Simulation summary

We ran hybrid DFT (HSE06) on SbTeSe in C2/m, no. 12 and found that its calculated band-gap energy is 0.00 eV. When LuIn in Pm-3m is calculated with r²SCAN+rVV10, the calculated band-gap energy is 0.00 eV. When Ag2MgSiTe4 in I-4 is calculated with r²SCANh, the calculated band-gap energy is 1.88 eV. We ran hybrid DFT (HSE06) on C4O8N8Cl4 in P21/c, no. 14 and found that its calculated band-gap energy is 2.60 eV. We ran PBE0 on KOCN in Ima2 and found that its calculated band-gap energy is 6.98 eV. When Tl2SnO3 in Pnma is calculated with DFT (r2SCAN), the calculated band-gap energy is 1.47 eV. When SrAlGeH in P3m1 is calculated with an optimally tuned hybrid with spin-orbit coupling, the calculated band-gap energy is 1.14 eV. We ran DD-RSH-CAM with spin-orbit coupling on Sr2Bi2O2S3 in C2/m and found that its calculated band-gap energy is 1.86 eV. When MgSn2O3 in Pnma, no. 62 is calculated with hybrid DFT (HSE06), the calculated band-gap energy is 1.68 eV. We ran G0W0 with spin-orbit coupling on Zn2GeSe4 in I-42m, no. 121 and found that its calculated band-gap energy is 2.78 eV. We ran hybrid DFT (HSE06) on RbSbSe2 in P-1 and found that its calculated band-gap energy is 2.19 eV. When TiV3Ga2C2 in P3m1 is calculated with DFT (r2SCAN), the calculated band-gap energy is 0.00 eV.